At the r²SCAN+rVV10 level, Al₂SeS₂ (P3m1) shows a bulk elastic modulus of 44 GPa.
According to r²SCAN+rVV10, the Al₃Si₁₀P₃(0 1 0) surface (Pmm2) has a surface energy per unit area of 1.15 J/m2.
At the phonons alone in r²SCAN, at 300 K level, YNbB₄ (Pmmm) shows an electronic mean free path ℓ at T = 300 K from r²SCAN, with any spin–orbit coupling correction included of 19.1 nm and a resistivity due to phonon scattering at 300 K, calculated with the r2SCAN functional and any correction for spin-orbit interaction of 14.70 μΩ·cm.
At the r²SCAN, from the Fermi surface level, Cu₃SeS₂ (P3̄m1) shows an average Drude plasma frequency of 3.27 eV.
At the r2SCAN meta-GGA level, SrAc₂H₄S₂ (I4/mmm) shows a G-modulus of 40 GPa and a Young modulus of 98 GPa.
According to r2SCAN meta-GGA, Au2CdP8 (P21/c) has a calculated density of 5.77 g/cm^3, an energy above the convex hull of competing phases of 49 meV/atom and a cohesive energy of 3.27 eV/atom.
According to r²SCAN+rVV10, ordered Sc₂Se₀.₅S₂.₅ (Pmmm) (temperature: 300, grain: 20) has a c-axis κ_lat at 300 K from first-principles Boltzmann transport (r²SCAN) of 5.65 W/(m K).
At the r²SCAN+rVV10 level, the V₇SbO₂₀(1̄ 1 2) surface (P1) shows a surface energy per unit area of 0.51 J/m2.
According to r2SCAN meta-GGA, Ta₂WCN₂ (P3m1) has a ΔE_f of -0.89 eV/atom.
At the r2SCAN meta-GGA level, Be₂AlCN (R3m) shows a total magnetic moment per atom of 0.00 μ_B/atom.
At the MPB, on r²SCAN with the gap of HSE06 level, Sr3Ca2LuAlSn5O18 (P21/m) shows a min. wavelength for anomalous dispersion (negative β_2) in a waveguide of 585 nm.
At the r²SCAN+rVV10 level, TlBi (I4₁/amd) shows a calculated density of 11.22 g/cm^3, a cohesive energy of 2.42 eV/atom and an electronic DOS g(E_F) of 0.481 per eV per atom.